Calculated properties

compound  symmetry  case  theory  remark  defect formation energy [eV]
Cs₂RbGaF₆  Fm-3m, cubic  neutral cesium antisite on the rubidium site, 40-atom cell, from the pure elements  r2SCAN meta-GGA  -  0.45
In₄Ga₄Se₇Te  Pm, monoclinic  neutral missing indium atom (site 3 of 4), 32-atom cell, from the pure elements  r2SCAN+D3(BJ)-ATM  -  2.65
Zr₂Ta₂MoC₅  C2/m, monoclinic  neutral carbon self-interstitial, 30-atom cell, from the pure elements  MS-B86bl  doubtful: it includes the strain energy of another functional's geometry  3.35
Mg₂TiRh₄In  P4/mmm, tetragonal  neutral missing rhodium atom, 32-atom cell, from the pure elements  r2SCAN meta-GGA  -  1.93
NiSbO₂  C222₁, orthorhombic  neutral missing oxygen atom, 32-atom cell, from the pure elements  r2SCAN+rVV10  doubtful: it includes the strain energy of another functional's geometry  3.12
NaSeAsS  Cc, monoclinic  neutral oxygen interstitial, 32-atom cell, from the pure elements  DFT-LDA  doubtful: it includes the strain energy of another functional's geometry  -1.35
Hg₃Zn₂SeTe₄  Imm2, orthorhombic  neutral missing mercury atom (site 3 of 3), 30-atom cell, from the pure elements  PET-OMat-S (machine-learned potential)  -  1.24
HfZr2TaSe8  C2/m  neutral Zr interstitial, 24-atom cell, from the pure elements  BEEF-vdW  doubtful: it includes the strain energy of another functional's geometry  -1.29